[hybrid DFT (HSE06)] tetragonal AuLa3N3 (P4/mmm): formation energy = -1.2 eV per atom